DFT results

tetragonal Au3BiSe4 (space group I-42m) by HSE06 -> computed band gap E_g 0.00 eV
HfTe2 (space group P63mc) by HSE06+D3(BJ) -> computed band gap E_g 0.00 eV
ScVF6 (space group Fm-3m) by PBEsol -> computed band gap E_g 0.00 eV
wurtzite CdS (space group P63mc), -1% uniaxial strain along [0001] by HSE06 -> computed band gap E_g 2.24 eV; vs experiment: unstrained CdS (P63mc): band gap = 2.4 eV (bulk)
monoclinic Ag2H6N2IBr (space group Pm) by mBEEF (remark: doubtful: it relaxed to a cell whose proportions differ from the given one's by over 8%) -> computed band gap E_g 3.23 eV
tetragonal MgAg2SiSe4 (space group I-42m) by r2SCAN -> computed band gap E_g 1.24 eV
cubic Ti3GaC (space group Pm-3m) by rVV10 -> computed band gap E_g 0.00 eV
hexagonal TiPdGe (space group P-6m2) by TPSS -> computed band gap E_g 0.00 eV
ScRhCu2 (space group P4/mmm) by HSE06 -> computed band gap E_g 0.00 eV
rhombohedral Zr3S2Se4 (space group R3), at 1 GPa by HSE06+D3 -> computed band gap E_g 1.14 eV
orthorhombic Hf3TaC4 (space group Pmmm) by HSE06 -> computed band gap E_g 0.00 eV
SrCu2 (space group P6/mmm), on the lattice of SrZn2 by HSE06 -> computed band gap E_g 0.00 eV